Simulation summary

Compound & Symmetry & Theory & Remark & Mixing energy relative to IrO2 and WO2 in the P42/mnm structure [meV atom⁻¹] \\
\hline
IrW3O8 & Immm & SCAN & doubtful: it includes the strain energy of another functional's geometry & 12.87 \\
Ir3WO8 & Immm & vdW-DF-cx & doubtful: it includes the strain energy of another functional's geometry & -5.741 \\